Calculated properties

a-Ge26Te39Se35 by r²SCAN+rVV10 (remark: a learned potential made the glass) → mass density (ρ) 4.869 g cm⁻³, modulus of elasticity in tension 18.261 GPa, average coordination number 2.557, average bond distance 2.529 Å, formation energy per atom -0.064 eV per atom
amorphous 69SiO2·31ZnO by r²SCAN+rVV10 (remark: a learned potential made the glass) → constant-volume specific heat (harmonic approximation, 100 K) 0.262 J g⁻¹ K⁻¹, constant-volume specific heat (harmonic approximation, 150 K) 0.386 J g⁻¹ K⁻¹, constant-volume specific heat (harmonic approximation, 200 K) 0.488 J g⁻¹ K⁻¹, constant-volume specific heat (harmonic approximation, 250 K) 0.572 J g⁻¹ K⁻¹, constant-volume specific heat (harmonic approximation, 300 K) 0.642 J g⁻¹ K⁻¹, constant-volume specific heat (harmonic approximation, 400 K) 0.746 J g⁻¹ K⁻¹
amorphous 56.2Ta2O5·43.8SrO by r²SCAN with HSE06's shift (remark: a learned potential made the glass) → calculated optical gap E_opt from Tauc extrapolation 4.839 eV, index of refraction (n) for 633 nm light 1.996
amorphous 71.8SiO2·17.6B2O3·10.6ZrO2 by r²SCAN+rVV10 (remark: a learned potential made the glass) → high-frequency dielectric constant ε∞ 2.28, relative permittivity εr (static) 4.28
a-Ti33.33O66.67 (at.%), Ir_Ti, ⟨…⟩ over sites by r2SCAN (remark: the same calculation in HSE06 failed its lab check; a learned potential made the glass) → ε(1+/0) − Ev 1.40 eV, acceptor ionization energy (0/1-) 1.75 eV, ε(1-/2-) − Ev 2.89 eV, ε(2-/3-) − Ev 2.80 eV, ε(1-/3-) − Ev 2.85 eV
amorphous 75GeO2·25Ta2O5 by r²SCAN+rVV10 (remark: a learned potential made the glass) → constant-volume specific heat (harmonic approximation, 100 K) 0.163 J g⁻¹ K⁻¹, constant-volume specific heat (harmonic approximation, 150 K) 0.238 J g⁻¹ K⁻¹, constant-volume specific heat (harmonic approximation, 200 K) 0.297 J g⁻¹ K⁻¹, constant-volume specific heat (harmonic approximation, 250 K) 0.342 J g⁻¹ K⁻¹, constant-volume specific heat (harmonic approximation, 300 K) 0.378 J g⁻¹ K⁻¹, constant-volume specific heat (harmonic approximation, 400 K) 0.427 J g⁻¹ K⁻¹
amorphous Ge44Se44Te12 by r²SCAN+rVV10 (remark: a learned potential made the glass) → constant-volume specific heat (harmonic approximation, 500 K) 0.299 J g⁻¹ K⁻¹, constant-volume specific heat (harmonic approximation, 600 K) 0.300 J g⁻¹ K⁻¹
amorphous 29.9Al2O3·39ZrO2·19.5SiO2·11.7HfO2 by r²SCAN+rVV10 (remark: a learned potential made the glass) → constant-volume specific heat (harmonic approximation, 100 K) 0.183 J g⁻¹ K⁻¹, constant-volume specific heat (harmonic approximation, 150 K) 0.299 J g⁻¹ K⁻¹, constant-volume specific heat (harmonic approximation, 200 K) 0.396 J g⁻¹ K⁻¹, constant-volume specific heat (harmonic approximation, 250 K) 0.473 J g⁻¹ K⁻¹, constant-volume specific heat (harmonic approximation, 300 K) 0.533 J g⁻¹ K⁻¹, constant-volume specific heat (harmonic approximation, 400 K) 0.614 J g⁻¹ K⁻¹
amorphous Al61Zr32Nb7 oxide by r²SCAN+rVV10 (remark: a learned potential made the glass) → constant-volume specific heat (harmonic approximation, 500 K) 0.732 J g⁻¹ K⁻¹, constant-volume specific heat (harmonic approximation, 600 K) 0.765 J g⁻¹ K⁻¹
a-Hf16.67Si16.67O66.67 (at.%), Ga_Si, ⟨…⟩ over sites by HSE06 (remark: this method missed its lab check; a learned potential made the glass) → vertical (Franck–Condon) 0 → -1 transition level above the VBM 2.80 eV, EC − Et, vertical transition 0 → -1 3.15 eV, vertical (Franck–Condon) -3 → -2 transition level above the VBM 2.24 eV, EC − Et, vertical transition -3 → -2 3.72 eV
a-Ge18Si17Se65 by a learned potential → mass density (ρ) 3.546 g cm⁻³, atomic number density 30.865 atoms/nm³, average coordination number 2.686
amorphous 43.9B2O3·40.3SiO2·15.8ZrO2 by r²SCAN+rVV10 (remark: a learned potential made the glass) → constant-volume specific heat (harmonic approximation, 100 K) 0.285 J g⁻¹ K⁻¹, constant-volume specific heat (harmonic approximation, 150 K) 0.421 J g⁻¹ K⁻¹, constant-volume specific heat (harmonic approximation, 200 K) 0.538 J g⁻¹ K⁻¹, constant-volume specific heat (harmonic approximation, 250 K) 0.641 J g⁻¹ K⁻¹, constant-volume specific heat (harmonic approximation, 300 K) 0.729 J g⁻¹ K⁻¹, constant-volume specific heat (harmonic approximation, 400 K) 0.869 J g⁻¹ K⁻¹
a-Hf0.6Lu0.4O0.72N0.72 by r²SCAN+rVV10 (remark: a learned potential made the glass) → constant-volume specific heat (harmonic approximation, 500 K) 0.276 J g⁻¹ K⁻¹, constant-volume specific heat (harmonic approximation, 600 K) 0.284 J g⁻¹ K⁻¹
a-Si40N40O20 (at.%), Bi_Si by HSE06 (remark: this method missed its lab check in oxides; a learned potential made the glass) → standard deviation over sites of the vertical charge transition level above the VBM, charge +1 to 0 0.98 eV, standard deviation over sites of the vertical charge transition level above the VBM, charge 0 to -1 0.96 eV, standard deviation over sites of the vertical charge transition level above the VBM, charge -2 to -1 0.91 eV
a-Ge14Te39Se47 by r²SCAN+rVV10 (remark: a learned potential made the glass) → constant-volume specific heat (harmonic approximation, 100 K) 0.194 J g⁻¹ K⁻¹, constant-volume specific heat (harmonic approximation, 150 K) 0.222 J g⁻¹ K⁻¹, constant-volume specific heat (harmonic approximation, 200 K) 0.236 J g⁻¹ K⁻¹, constant-volume specific heat (harmonic approximation, 250 K) 0.243 J g⁻¹ K⁻¹, constant-volume specific heat (harmonic approximation, 300 K) 0.247 J g⁻¹ K⁻¹, constant-volume specific heat (harmonic approximation, 400 K) 0.251 J g⁻¹ K⁻¹
a-Si10Te90 (at.%) by r²SCAN+rVV10 (remark: a learned potential made the glass) → mass density (ρ) 5.34 g cm⁻³